| formula | space group | case | theory | calculated band gap [eV] | lab value |
|---|---|---|---|---|---|
| InAl$_5$N$_6$ | Cm, No. 8 | - | DFT-PBE | 2.38 | - |
| AuAg$_2$PdIn | R3m, No. 160 | -3.6% (0001) biaxial strain, out-of-plane dimension fixed | DFT-r2SCAN | 0.00 | - |
| ordered Sc$_{0.75}$Al$_{0.25}$N | P$\bar{4}$3m, No. 215 | - | B3LYP | 4.10 | - |
| ordered CdS$_{0.75}$Se$_{0.25}$ | P$\bar{4}$3m, No. 215 | +2% strain applied along the [110] axis | HSE06@PBE | 1.62 | - |
| GeSiN2O | Cc | -1.5% biaxial strain in the (010) plane | HSE06@PBE | 5.61 | - |
| In$_2$GaAl$_3$N$_6$ | P3m1, No. 156 | - | PBEsol0 | 2.81 | - |
| ordered Hf$_{0.5}$Zr$_{0.5}$O$_2$ | Cmmm, No. 65 | sheared by +2.25% between the [100] and [010] axes | GW (G0W0 from PBE) | 5.18 | - |
| nickel arsenide (NiAs) | F$\bar{4}$3m, No. 216 | - | PBE+SOC | 0.00 | NiAs (niccolite, P63/mmc): band gap 0 eV (metallic, no gap) |